First-principles data

formula & symmetry & case & theory & remark & result \\
\hline
aluminum nitride & F$\bar{4}$3m & [100] tensile deformation with full transverse and shear relaxation & r2SCAN & past the first instability in r2SCAN & E$_{strain}$ at tensile strain ε = 52.5% 2018.9 meV atom⁻¹ \\
InGaZnO$_4$ (amorphous) & - & Zn atom (bonded to 3 O; to 4 O without the defect; 2.26 Å from the defect) at an O vacancy (charge +2; the missing O was bonded to 4 Zn; nearest metals Zn at 2.3 Å, Zn at 2.4 Å, Zn at 2.4 Å, Zn at 3.3 Å and Zn at 3.4 Å) & LAK on r²SCAN geometries & such values missed their lab check; a learned potential made the glass & nuclear quadrupole coupling constant C_Q of ⁶⁷Zn 47.5 MHz \\
alpha-quartz silica & - & boron-sulfur pair (B$_\text{Si}$–S$_\text{O}$), charge +2, spin 1/2, about C1 symmetry, nucleus: S with 1 O at 1.58 Å and 1 Si at 2.36 Å, part of the defect and with the most spin & PBEsol on HSE06 geometries & the sign means little, as η is near 1 & quadrupole coupling constant (QCC) eQV_zz/h for sulfur-33 -36.6 MHz \\
gaseous LaCl2(OiPr) & - & name: dichloro(isopropoxo)lanthanum & binary-encounter-Bethe (BEB) theory on G0W0 levels//ωB97X-D3(BJ) & not checked against measurements & total electron-impact ionization cross section Q$_{ion}$(100 eV) 22.4 Å²; total electron-impact ionization cross section Q$_{ion}$(200 eV) 17.5 Å²; total electron-impact ionization cross section Q$_{ion}$(500 eV) 10.1 Å²; total electron-impact ionization cross section Q$_{ion}$(1000 eV) 6.11 Å² \\
monoclinic zirconia & P2$_1$/c & nitrogen interstitial, N↑ − N↓ equivalent to 1 μB at q = 0 and 0 μB at q = -1, higher-lying local minimum at q = 0 & HISS & one charge is never the lowest (negative U); such values missed their lab check & free-to-bound emission linewidth at 0 K (electron capture in charge state 0) 0.59 eV \\
ordered Hf$_{0.5}$Zr$_{0.5}$O$_2$ & Pc & scandium-vacancy pair (Sc$_\text{Hf}$–V$_\text{O}$), polar orthorhombic phase, alternating Hf/Zr (001) layers, charge state +1, O site coordinated by 2 Hf (2.04–2.13 Å) and 1 Zr (2.17 Å) & r2SCAN & such values missed their lab check & O 1s binding energy shift relative to defect-free bulk in the initial-state approximation (single atom 2.0 Å from the defect centre) 0.25 eV; O 1s binding energy shift relative to defect-free bulk in the initial-state approximation (single atom 2.2 Å from the defect centre) 0.06 eV; O 1s binding energy shift relative to defect-free bulk in the initial-state approximation (single atom 2.3 Å from the defect centre) -0.03 eV; O 1s binding energy shift relative to defect-free bulk in the initial-state approximation (single atom 2.6 Å from the defect centre) -0.04 eV; O 1s binding energy shift relative to defect-free bulk in the initial-state approximation (single atom 2.7 Å from the defect centre) 0.37 eV; O 1s binding energy shift relative to defect-free bulk in the initial-state approximation (single atom 2.8 Å from the defect centre) -0.06 eV \\
the reaction cyclo[CCHCHCHCHCH]* → CHCHCHCHCHC* on Al/Ru-terminated RuAl(110) & - & - & optB88-vdW//rev-vdW-DF2 & not checked against measurements & reaction energy at infinite separation of the adsorbed species -0.02 eV \\
m-hafnium oxide & - & carbon-tantalum pair (C$_\text{O}$–Ta$_\text{Hf}$), charge 0, spin 1/2, on the O site with 4 Hf at a mean 2.20 Å, about C1 symmetry, nucleus: O with 3 Hf at 2.04 to 2.15 Å, 2.9 Å from the atom with the most spin & HSE06 & this charge is never the stable one & ¹⁷O HFC principal value A$_{ii}$ (lowest in magnitude) -4.41 MHz; ¹⁷O principal hyperfine coupling constant (middle by magnitude) -4.54 MHz; principal component of A(¹⁷O) with the largest absolute value -17.0 MHz; core contribution to the ¹⁷O Fermi contact term 3.24 MHz \\
reaction IrCp(CO)2* → IrCp(CO)* + CO* on Ir(211) precovered with 1.6 (Cp) per nm² & - & simulation cell of 1.82 nm² in the surface plane & harmonic transition-state theory on rev-vdW-DF2 & this method missed its lab check on clean surfaces' barriers; may be too fast, as any rise to the separated fragments isn't counted & log10 of the forward rate constant in s⁻¹ at 200 °C 12.5; log10 of the forward rate constant in s⁻¹ at 300 °C 12.6; log10 of the forward rate constant in s⁻¹ at 400 °C 12.6; log₁₀ of the reaction probability per gas-surface collision at 300 °C, without blocking by the layer 0.0 \\
clean rutile TiO$_2$ (110) surface & - & ordered monolayer of the carboxylic acid C12H22O2 (R-COOH → RCOO* + H*, R = undec-10-enyl, H* on a surface anion), surface density 5.23 molecules per nm², 2 in each cell & rev-vdW-DF2 & this kind of calculation missed its lab check; sensitive to the slab's thickness; such tilts were far too large; not every molecule is bonded to the surface; protons moved, so the layer isn't quite the equation's product & mean tilt angle θ of the tails relative to the surface normal 27 degrees \\
4H-SiC & P63mc & Sc on Si's site next to Si on C's site, in its lowest form at each charge & HSE06 & not checked against measurements & V$_{rel}$ (q = 0) 22.8 Å3; strain derivative of the formation energy in charge state 0 under tensile biaxial strain in the (001) plane -831 meV/%; ∂E$_{form}$/∂ε for [100] uniaxial loading with free lateral relaxation, tensile strain positive, charge 0 -329 meV/% \\
bare β-Si3N4(0001) & - & C atom (bonded to O and Mo; C-O 1.15 Å, C-Mo 1.98 Å; one of 3 alike) of intact adsorbed Mo(CO)6, coverage 0.67 per nm² & PBEsol ΔSCF on r²SCAN+rVV10 geometries & not checked against measurements; the surface is metastable, as it has a lower form; at best metastable, as a reacted form is lower & core-level C 1s binding-energy shift relative to C bonded to O and Mo in gaseous hexacarbonylmolybdenum -0.99 eV \\
amorphous Ga2O3 & - & O atom (bonded to 3 Ga; 2.68 Å from the defect) at an O vacancy (charge 0; the missing O was bonded to 3 Ga; nearest metals Ga at 1.4 Å, Ga at 1.6 Å, Ga at 2.3 Å, Ga at 3.1 Å and Ga at 3.6 Å) & LAK on r²SCAN geometries & such values missed their lab check; a learned potential made the glass & ¹⁷O quadrupolar coupling constant C_Q 5.36 MHz \\
diffusive transport of molybdenum in the bulk of rhodium & - & - & RPBE & the same calculation in r2SCAN missed its lab check & E(substitutional Mo) − E(most stable Mo state there) 0.00 eV; relative stability of the Mo_Rh–V_Rh pair (energy above the most stable Mo state there) 1.63 eV \\
indium gallium oxide (amorphous, 2 In per 1 Ga) & - & In atom (bonded to 5 O; 2.97 Å from the defect) at an O vacancy with one H 4.4 Å away (charge +1; as H on metal; the missing O was bonded to 1 In and 2 Ga; the metals nearest to the vacant site are Ga at 2.1 Å, Ga at 2.5 Å, In at 2.7 Å, In at 3.1 Å and Ga at 3.2 Å) & HSE06 on r²SCAN geometries & such values missed their lab check, which had only other elements; a learned potential made the glass & ¹¹⁵In NMR quadrupolar coupling parameter C_Q 276 MHz \\
one Ta adatom on the Au(111) surface biaxially compressed by 3% & - & - & r²SCAN+rVV10 & not checked against measurements; the adatom is only metastable, as it can enter the surface; the adatom is metastable, as it's lower once it enters or rearranges the surface; functionals disagree on its spin & surface exchange barrier 0.094 eV \\
zincite (zinc oxide) & - & phosphorus at the oxygen position, μ$_{tot}$(q = 0) = 1 μB, μ$_{tot}$(q = -1) = 0 μB & HSE06 & such barriers missed their lab check, and real ones can be far lower & classical electron capture barrier at charge 0 from the configuration coordinate diagram 0.01 eV; electron capture barrier from Marcus theory (initial charge state 0) 0.01 eV; hole capture barrier from Marcus theory (initial charge state -1) 0.54 eV \\
Ga at the Σ19 (116) symmetric tilt grain boundary about [1$\bar{1}$0] in bcc Mo & - & most favorable segregation site, 1 solute per 0.61 nm² & r2SCAN & - & minimum Ga-Mo distance from the solute 2.59 Å; Bader charge of solute Ga -0.48 e; V$_{Vor}$(Ga solute) 14.5 Å3 \\
gaseous Te(NH2)(NEt2) & - & name: amido(diethylamido)tellurium & G0W0@ωB97X-D3(BJ)//ωB97X-D3(BJ) & not checked against measurements & BE of occupied level 2 (levels counted from the highest, degeneracies grouped) 8.5 eV; BE of occupied level 3 (levels counted from the highest, degeneracies grouped) 10.1 eV; BE of occupied level 4 (levels counted from the highest, degeneracies grouped) 11.1 eV; BE of occupied level 5 (levels counted from the highest, degeneracies grouped) 12.2 eV; BE of occupied level 6 (levels counted from the highest, degeneracies grouped) 12.8 eV; BE of occupied level 7 (levels counted from the highest, degeneracies grouped) 13.1 eV \\
wurtzite gallium nitride & P6$_3$mc & scandium-vacancy pair (Sc$_\text{Ga}$–V$_\text{N}$), charge -1, spin 1, about Cs symmetry, nucleus: Ga with 3 N at 1.99 to 2.00 Å, 2.87 Å from the atom with the most spin & PBEsol on HSE06 geometries & the ground state is unsure; the isotropic part lacks core polarization & gallium-69 contact hyperfine constant 666 MHz; b(⁶⁹Ga) (axial hf term, A∥ = a + 2b) 22.2 MHz \\
near-interface V_Ga, fully strained (pseudomorphic) Al$_{0.25}$Ga$_{0.75}$N on GaN(0001) & - & 6.1 Å into the Al0.25Ga0.75N from interface 2, the N face, (000-1), of GaN against Al0.25Ga0.75N, at a site bonded to 4 N, Fermi level at the VBM of GaN, against α-Ga & r2SCAN & one site in one model; the defect moves or rebonds away from this site; includes a wider rearrangement of the stack; not checked against measurements & E$_{form}$(q = +2) 7.92 eV \\
hydroxylated α-Al$_2$O$_3$(0001) (15.3 bridging OH/nm²) & - & W atom (in a molecule with no bond to the surface; bonded to 4 N) of intact adsorbed W(NtBu)2(NMe2)2, adsorbed at a surface density of 0.73 × 10¹⁴ per cm² & PBEsol ΔSCF on r²SCAN+rVV10 geometries & not checked against measurements; less sure for a transition metal in a compound & core-level W 4f7/2 binding-energy shift (relative to W bonded to 4 N in gaseous W(NtBu)2(NMe2)2) -0.63 eV \\
amorphous In-Ga oxide (In:Ga = 1:1) & - & In atom (bonded to 6 O; to 5 O without the defect; 2.61 Å from the defect) at interstitial H (charge -1; as a hydroxyl; nearest metals Ga at 2.6 Å, In at 2.6 Å, In at 2.6 Å, Ga at 3.1 Å and In at 3.2 Å) & LAK on r²SCAN geometries & such values missed their lab check, which had only other elements; a learned potential made the glass; it may ionize in a larger cell; metals trap two of the electrons, and in HSE06 such forms are almost never as stable as charge +1; includes a lasting rearrangement of the glass & ¹¹⁵In NMR quadrupolar coupling parameter C_Q 187 MHz \\
GaF$_3$(01$\bar{1}$2) at its fivefold site & - & reaction Ga(tfac)3* → Ga vacancy + Ga(tfac)3(g) (tfac = trifluoroacetylacetonate) at a top Ga atom (originally bonded to 5 F), lateral cell area of 2.01 nm² & rev-vdW-DF2//r²SCAN+rVV10 & not checked against measurements; a state may be metastable & E$_{des}$(etch product) 1.88 eV \\